PBEsol run on ordered ZrSnSe0.5S3.5, 2D form finished: ΔE_mix vs. isostructural 2D ZrSnS4 and 2D ZrSnSe4 = -4.585 meV per atom
PBE0@PBE run on ordered Sb2Se1.5Te1.5, 2D form finished: IP = 5.5 eV
PBE run on Sn3HfS8 [R-3m], neutral S-site vacancy (V_S) (next to 1 Hf and 2 Sn), periodic cell with 24 atoms finished: mean outward relaxation of the nearest neighbours around the defect = 0.160 Å, largest displacement of a host atom = 0.522 Å
PBE run on CrGeTe2 [Pnnm] finished: net spin moment = 1.0 μB/atom
PBEsol run on ScYN2 [C2/m], (010) facet, 8.3 Å thin film finished: surface energy σ = 2.5 J/m²
PBE run on PtHfSi [Pnma], (010) facet, 5.8 Å thin film finished: electron work function = 4.6 eV
PBE+D3(BJ) run on BiSbSeTe2 [C2/m], 2D form, 2L finished: calculated bandgap energy = 0.5 eV
PET-OMAD-S (machine-learned potential) run on Al6In2CdSr3Sb3 [P31m] finished: formation energy per atom = -0.2 eV/atom